formula  space group  system  theory  remark  result
Zn3Ga2Se6  R3  -  HSE06 hybrid DFT  -  theoretical least direct gap 2.21 eV; theoretical band gap with spin-orbit coupling 2.11 eV; density 5.02 g/cm³; energy above competing phases 22 meV/atom
MnBe2 (20-21) surface  P63/mmc  -  r2SCAN meta-GGA  -  surface energy 2.66 J/m²
Hg2BeTe3  Cmc21  -  r2SCAN, static, by perturbation theory  -  largest static d for like polarisations 172.80 pm/V; powder-averaged static d 91.91 pm/V
Zr5CuSb3  P63/mcm  (10-10) surface  r2SCAN meta-GGA  -  work function 4.11 eV
BaErAgS3  C2/m  -  HSE06 hybrid DFT  4f levels left out  theoretical band gap 1.87 eV
Ti2Ta3Mo4  I4/mmm  -  r2SCAN meta-GGA  -  density 11.48 g/cm³; energy above competing phases 72 meV/atom; cohesive energy 6.26 eV/atom; states at Fermi level 1.31 per eV per atom
ScRu2  P63/mmc  -  anisotropic Eliashberg theory in r2SCAN  -  superconducting temperature by anisotropic Eliashberg theory in r2SCAN, with any correction for spin-orbit coupling 8.9 K
CaSc2Te4 (110) surface  P2/m  -  r2SCAN+rVV10  -  surface energy 0.58 J/m²
Ti2SiN  P63/mmc  -  r2SCAN meta-GGA  -  bulk modulus 193 GPa
MgFe2Mo2O8Cl2  C2/m  -  r2SCAN+U  -  density 3.48 g/cm³; energy above competing phases 17 meV/atom
CdGaSbS  R3m  -  r2SCAN meta-GGA  -  density 5.13 g/cm³; energy above competing phases 13 meV/atom; cohesive energy 2.86 eV/atom
K2CeCu2S4  C2/m  -  r2SCAN meta-GGA  -  energy of formation -1.38 eV per atom
Sr2TaNb4O9  P4/mmm  -  r2SCAN meta-GGA  -  width of the clear window above the lowest plasmon 0.00 eV; width of the hyperbolic range of photon energy 0.49 eV; chroma C* 21; lightness L* 67; redness a* -12; yellowness b* 18
BeZnSi2P4  I-4  temperature: 300, grain: 20, mass of: Zn, mass: 112.4  Boltzmann equation in r2SCAN, with Zn's mass set to 112.4  -  mean lattice thermal conductivity in grains of 20 nm at 300 K by the Boltzmann equation in r2SCAN, with one element's mass changed 4.23 W/(m K)
Li2MnCrO4  C2/c  -  r2SCAN meta-GGA  -  volume 8.9 Å³ per atom
CaPt2AlSi  P4/nmm  -  r2SCAN meta-GGA  -  density 9.01 g/cm³; energy above competing phases 1 meV/atom; cohesive energy 5.42 eV/atom; states at Fermi level 0.52 per eV per atom